DFT results

pristine Cu(111), reaction Ru(dmbd)(CO)3 → Ru(CO)3* + dmbd* (Ru(dmbd)(CO)3 = tricarbonyl(2,3-dimethylbutadiene)ruthenium) at a full inhibitor layer of butylphosphonic acid (bound by BuPO3H2 → PC4H10O3* + ½ H2; 5.4 per nm²), less one molecule per cell,, 1.48 nm² periodic slab, gas held at 10 Pa | transition-state theory on rev-vdW-DF2//r2SCAN+rVV10 (remark: not checked against measurements; a surface atom is drawn up, over an unknown barrier; from a constrained structure, not a true saddle; the final products' energy is unknown; the inhibitors move aside, over an unknown barrier; the reference layer relaxed to a lower form; with estimated vibrations) | log10 of the site-normalized net reaction rate in s⁻¹ at 150 °C, with competing channels neglected: -43.8 | log10 of the site-normalized net reaction rate in s⁻¹ at 250 °C, with competing channels neglected: -36.1 | log10 of the site-normalized net reaction rate in s⁻¹ at 350 °C, with competing channels neglected: -30.9
F loss from GeFBr2⁺ to give GeBr2⁺ in the gas phase | ωB97M-V//ωB97X-D3(BJ) (remark: not checked against measurements) | D(0 K): 4.31 eV
amorphous In-Ga-Zn-O (In:Ga:Zn = 3:1:1), O atom (neighbours Zn at 1.86 Å (which has 3 O), Zn at 1.93 Å (4 O), Zn at 1.94 Å (4 O); 3.38 Å from the defect) at an O vacancy holding one H (charge -1; as H on metal; the missing O was bonded to 2 In and 1 Zn; nearest metals Ga at 1.1 Å, Zn at 1.8 Å, Zn at 2.0 Å, In at 3.3 Å and Zn at 3.4 Å) | LAK on r2SCAN geometries (remark: such values missed their lab check; a learned potential made the glass; it may ionize in a larger cell; metals trap two of the electrons, and in HSE06 such forms are almost never as stable as charge +1) | ¹⁷O NMR quadrupolar coupling parameter C_Q: 3.67 MHz | electric-field-gradient (EFG) asymmetry η: 0.34
copper cluster (n = 6) on a bare InP(110) substrate, lowest-energy structure found, unreacted with the surface | rev-vdW-DF2 (remark: the same calculation in r2SCAN+rVV10 missed its lab check; an atom lies within the surface; may include a change of the surface itself; includes the cost of raising sunken adatoms to the surface; rests on an intact structure that is metastable against reacting with the surface) | binding energy per atom relative to isolated adatoms (positive = bound): 0.56 eV | E_(N−1) + E_1 − E_N (adsorbed clusters and isolated adatom): 0.68 eV
bare Ru(0001), reaction Ru(PhEt)(Et-chd) → Ru(PhEt)* + Et-chd* (Ru(PhEt)(Et-chd) = (1-ethyl-1,4-cyclohexadiene)(ethylbenzene)ruthenium) at a full inhibitor layer of bis(dimethylamino)dimethylsilane (bound by SiMe2(NMe2)2 → SiC6H17N2* + ½ H2; 1.9 per nm²), less one molecule per cell,, 1.57 nm² cell | r2SCAN+rVV10 (remark: not checked against measurements) | transition-state energy relative to the separated reactants: -0.75 eV | barrier height measured from the adsorbed state: 0.85 eV | ΔE_TS = E_TS(with inhibitor) − E_TS(without inhibitor), best site on each surface: 1.36 eV | ΔE, separated reactants → adsorbed products: -1.73 eV
the transition state of the gas-phase reaction Al(CH3CH(CH3)O)(CH3)2 + SiH(OSiH3)3 → Al(Si(OSiH3)3)(CH3)2 + CH3CH(CH3)OH, singlet path, step 1 of 2; second reactant: a molecular model of a hydride; surface modeled: silica | ωB97X-D3(BJ) (remark: another of the model's groups binds in the highest saddle, which may lie too low) | r(Al–O) of the scissile bond: 1.87 angstrom | Mayer bond order of the Al–O bond broken in the reaction: 0.67 | r(H–Si) of the scissile bond: 1.88 angstrom | Mayer bond order of the H–Si bond broken in the reaction: 0.53 | r_Al–Si (bond formed during the reaction): 3.10 angstrom | Mayer bond order (MBO) of the Al–Si bond created during the reaction: 0.00
CH4 adsorbed on Al/Ni-terminated NiAl(110) | r2SCAN+rVV10//rev-vdW-DF2 (remark: the same calculation in rev-vdW-DF2 missed its lab check) | chemisorption or physisorption energy (negative if bound): -0.12 eV
SiH3(NMe2) adsorbed on bare Pd(111), coverage 0.95 per nm², reacted: split into SiC2H7N (on Pd) and 2 × H (on Pd), 2 Si-H bonds opened | r2SCAN+rVV10 (remark: this method missed its lab check) | reactive adsorption energy relative to the gas-phase molecule (negative = exothermic): -3.96 eV
the transition state of the gas-phase ligand exchange NbCl5 + SiH2I2 → NbCl4I + SiH2ClI, singlet path | ωB97X-D3(BJ) | modulus of the imaginary frequency ω‡: 120 cm^-1 | Hirshfeld partial charge summed over the first reactant's atoms: 0.01 e
HfO2 (Pca21, #29), v_O-v_O associate, lowest-energy structure taken separately for each charge | DD-r2SCAN (remark: its two charges lie on unlike sites or axes; not checked against measurements) | E(+/0) - E_VBM: 4.41 eV | shift per unit pressure of the (+1/0) defect level measured from the valence band edge, E_T − E_V: -9 meV/GPa | pressure coefficient of the (+1/0) transition level relative to the conduction band, as depth below the CBM: 20 meV/GPa
clean NiSi(010) surface (indexed in Pnma with b as the shortest axis), C atom (bonded to 3 H and N; one of 3 alike) of intact adsorbed AlH3(NMe3), θ = 0.89 nm⁻² | r2SCAN ΔSCF on r2SCAN+rVV10 geometries (remark: not checked against measurements; the thin slab distorts; the surface is metastable, as it has a lower form; at best metastable, as a reacted form is lower; the hole is probably overscreened in this small cell) | core-level C 1s binding-energy shift (relative to C bonded to 3 H and N in gaseous AlH3(NMe3), after adding the adsorbate-free surface's work function): 0.16 eV | final-state (screening) part of the C 1s shift (relative to C bonded to 3 H and N in gaseous AlH3(NMe3), after adding the adsorbate-free surface's work function): -1.62 eV
N_O in amorphous In-Zn oxide (In:Zn = 2:1), site-averaged | HSE (remark: a learned potential made the glass; not checked against measurements, and a related check on crystals missed; a single hole may be bound too weakly) | U_eff: -0.29 eV
the reaction NH* → H* + N* on Al/Rh-terminated RhAl(110) | r2SCAN+rVV10//rev-vdW-DF2 (remark: the same calculation in rev-vdW-DF2 missed its lab check) | intrinsic activation energy of the surface step, from the adsorbed reactant: 1.83 eV
alpha-quartz SiO2 (P3221), interstitial Ir, charge -1 | r²SCAN (remark: such values missed their lab check; the frozen core may make Si's shifts 10 to 20% too large) | initial-state ΔE_B(Si 2p), defective minus perfect crystal, for a single atom 2.3 Å from the defect centre (lower signed value of 2 site types there): -1.61 eV | initial-state ΔE_B(Si 2p) w.r.t. perfect crystal (one atom at r = 2.3 Å from defect center, higher-valued of 2 site types at this r): -1.49 eV | defect-induced change in the 2p binding energy of one silicon atom 3.0 Å from the center of the defect (initial-state model, relative to the perfect crystal): -0.14 eV | initial-state ΔE_B(Si 2p), defective minus perfect crystal, for a single atom 3.1 Å from the defect centre (lower signed value of 2 site types there): -0.58 eV | initial-state ΔE_B(Si 2p) w.r.t. perfect crystal (one atom at r = 3.1 Å from defect center, higher-valued of 2 site types at this r): -0.19 eV
bare Co(0001), reaction Ru(EtCp)2 → C14H17Ru* + H* (by C-H scission; Ru(EtCp)2 = bis(ethylcyclopentadienyl)ruthenium) at a full inhibitor layer of (dimethylamino)trimethylsilane (bound by SiMe3(NMe2) → SiC5H14N* + ½ H2; 2.0 per nm²), less one molecule per cell,, 1.47 nm² cell | r2SCAN+rVV10 (remark: not checked against measurements) | ΔE, separated reactants → adsorbed products: -1.17 eV
amorphous In-Ga-Zn oxide (In:Ga:Zn = 1:2:1), O atom (bonded to 1 In, 1 Ga and 2 Zn; to 1 In, 1 Ga and 1 Zn without the defect; 2.83 Å from the defect) at an O vacancy holding one H (charge -1; as H on metal; the missing O was bonded to 3 In and 1 Ga; nearest metals Ga at 2.3 Å, In at 2.3 Å, In at 2.4 Å, In at 2.5 Å and Zn at 3.1 Å) | r²SCAN (remark: such values missed their lab check; a learned potential made the glass; it may ionize in a larger cell; metals trap two of the electrons, and in HSE06 such forms are almost never as stable as charge +1; includes a lasting rearrangement of the glass) | ¹⁷O NMR quadrupolar coupling parameter C_Q: 2.83 MHz | electric-field-gradient (EFG) asymmetry η: 0.87
Al3Ni5 (Cmmm, #65), single Ni self-diffusion hop by the vacancy mechanism, 2.6 Å hop from Ni 2a to Ni 4h, jump vector (0.28, 0, 0.5) in fractional coordinates, a < b | r²SCAN (remark: not checked against measurements) | activation barrier for the jump: 1.93 eV | reverse migration barrier: 1.56 eV
amorphous InGaZnO4 of low density (5.53 g/cm³), In atom (neighbours O at 2.11, 2.11, 2.22, 2.23 and 2.26 Å; nearest metal Ga at 2.95 Å; 2.41 Å from the defect) at an O vacancy (charge +1; the missing O was bonded to 2 In and 1 Ga; nearest metals Ga at 1.8 Å, In at 2.4 Å, In at 3.0 Å, Zn at 3.1 Å and In at 3.4 Å) | LAK on r2SCAN geometries (remark: not checked against measurements; a learned potential made the glass; it may ionize in a larger cell; the isotropic part lacks core polarization; this form is never the stable one in HSE06) | ¹¹⁵In Fermi contact hyperfine coupling: 167 MHz | smallest-magnitude principal value of the ¹¹⁵In hyperfine tensor: 163 MHz | principal value of A(¹¹⁵In) with the second-largest magnitude: 163 MHz | ¹¹⁵In A-tensor principal value (largest by absolute value): 177 MHz
bare Ir(111) surface, Cl atom (bonded to Al, and to Ir of the surface) of intact adsorbed AlMe2Cl, θ = 0.98 nm⁻² | RPBE ΔSCF on r2SCAN+rVV10 geometries (remark: not checked against measurements; partly dissociated, with a bond stretched by over 18%) | core-level Cl 2p3/2 binding-energy shift (relative to Cl bonded to Al in gaseous AlMe2Cl, after adding the adsorbate-free surface's work function): -1.41 eV
splitting of chemisorbed SiCl4 into adsorbed SiCl3 and a chlorine adatom on Si-terminated NbSi2(10-12) | r2SCAN+rVV10//rev-vdW-DF2 (remark: not checked against measurements) | reaction energy at infinite separation of the adsorbed species: -1.10 eV
SiFCH3_ads on tungsten (110) | rev-vdW-DF2 | Bader net charge Q_ads: -0.34 e | work function change upon adsorption at one adsorbate per 1.14 nm²: -0.19 eV | highest harmonic vibrational frequency of the adsorbate: 3030 cm^-1
nitrided SiO2 on Si(001), Si dangling bond (backed by three Si, a model of the Pb1 centre) with added F near the interface, 0.6 Å into the Si from interface 2 | HISS (remark: one site in one model; the site was built around H, so may be tight; a lower structure may be missing; not checked against measurements) | energy required to remove the F atom to a free neutral atom at fixed defect charge 0: 5.79 eV | E_b vs. free F atom (E_F = E_V of Si, positive if bound): 5.79 eV | energy required to remove F as a free atom with E_F at the center of the Si bandgap: 5.79 eV | binding energy relative to an isolated F atom with the Fermi level at the Si conduction band minimum (positive = bound): 5.62 eV
dissociative electron attachment to gas-phase SnFI3 yielding I⁻ and SnFI2 | r2SCAN-D4//ωB97X-D3(BJ) (remark: not checked against measurements) | E_th (thermochemical, 0 K): -0.77 eV
gas-phase dissociative electron attachment e⁻ + TiCp2Cl → TiCp2 + Cl⁻ | ωB97M-V//ωB97X-D3(BJ) (remark: not checked against measurements) | E_th (thermochemical, 0 K): 0.64 eV
3C-SiC, Au_i defect, q = +1, defect density 1×10²⁰ cm⁻³, RTA at 300 K, without phonon-carrier scattering | HSE06 (partly with r2SCAN force constants) + T-matrix and Boltzmann transport (remark: the same calculation in r2SCAN missed its lab check on dopants that give free carriers; the defect's scattering is probably a little low; from a small supercell, whose images affect the defect strongly) | cut-off frequency below which phonon modes account for 50% of the lattice heat conduction: 5.5 THz | phonon mean free path (MFP) at which cumulative κ reaches 50% of the total: 130 nm
rutile TiO2, (111) film at +2% biaxial strain, space group C2, the ideal rutile cell's axes a ≤ b, single domain at 0 K and fixed strain | r2SCAN+rVV10 with PBEsol's Born charges and ε∞ (remark: this method missed its lab check; functionals give different space groups; undoped rutile TiO2 comes out much too soft) | mean static relative permittivity: 344 | static k value in the film thickness direction: 227 | static ε_r (E ∥ a): 243 | zero-frequency dielectric constant for E ∥ b: 243 | static permittivity ε_c: 550
Rh (Fm-3m, #225), one oxygen atom captured by a single vacancy, vacancies in thermal equilibrium, H2O and H2 partial pressures of 1 bar each, neglecting compound formation | r2SCAN+rVV10 on rescaled r2SCAN geometries (remark: not checked against measurements) | log10 of the equilibrium concentration of dissolved O in atoms per host atom at 100 °C: -50.7 | log10 of the equilibrium concentration of dissolved O in atoms per host atom at 400 °C: -28.6 | log10 of the equilibrium concentration of dissolved O in atoms per host atom at 800 °C: -18.2
solid Ni(C14H23)2 (C14H23 has SMILES CC(C)c1cc(C(C)C)c(C(C)C)[cH-]1), molecular solid, P-1, 1 f.u. per primitive cell | rev-vdW-DF2 (remark: this method missed its lab check on differences between like compounds; this functional's sublimation energies depend on the pseudopotentials) | ΔE_sub (static, no vibrations): 149.2 kJ mol⁻¹ | molar sublimation enthalpy Δ_subH_m(298 K): 146.2 kJ mol⁻¹ | intermolecular cohesive energy (molecules fixed in their crystal conformation): 160.1 kJ mol⁻¹ | single-molecule energy change on optimisation in vacuo from the solid-state geometry: -10.9 kJ mol⁻¹
C2H2(a) → CHC(a) + H(a) on the Si-terminated (112) face of the tetragonal polymorph of MoSi2 | harmonic transition-state theory on RPBE//rev-vdW-DF2 | log10 of the rate constant of the forward reaction in s⁻¹ at 200 °C: 4.1 | log10 of the rate constant of the forward reaction in s⁻¹ at 300 °C: 5.8 | log10 of the rate constant of the forward reaction in s⁻¹ at 400 °C: 6.9 | log₁₀(k_−1/s⁻¹), reverse step, per site with θ = 1 for each reacting adsorbate, T = 300 °C: 2.7 | log10 of the reaction probability per incident gas molecule at 300 °C: 0.0
zinc-blende InAs (F-43m), Zr on In's site, charge +1 | r²SCAN (remark: the host's gap nearly or wholly closes in this functional) | Zr–As bond-stretching stiffness for each of the 4 As atoms closest to Zr: 6.9 eV/Å²
GaN, Sn_Ga-v_N associate, charge 0, atom: Sn with 3 N at 2.11 to 2.17 Å, part of the defect | r2SCAN ΔSCF (remark: such values missed their lab check, which had only other elements) | Sn 3d binding energy minus that of tin substituting for gallium in charge state +1: -1.26 eV | initial-state component of the Sn 3d XPS chemical shift, referenced to tin substituting for gallium in the +1 charge state: -0.88 eV | core-hole screening contribution to the Sn 3d binding-energy shift with respect to substitutional Sn_Ga with charge +1: -0.38 eV
gaseous V(NH2)3, name: triamidovanadium | binary-encounter-Bethe (BEB) theory on Hartree-Fock orbitals with an ωB97M-V threshold (remark: not checked against measurements; Hartree-Fock's electronic state may differ from DFT's) | total electron impact ionisation cross-section at 8 eV: 0.0366 Å² | total electron impact ionisation cross-section at 10 eV: 0.255 Å² | total electron impact ionisation cross-section at 12 eV: 0.896 Å² | total electron impact ionisation cross-section at 15 eV: 2.11 Å² | total electron impact ionisation cross-section at 20 eV: 4.50 Å² | total electron impact ionisation cross-section at 30 eV: 7.86 Å²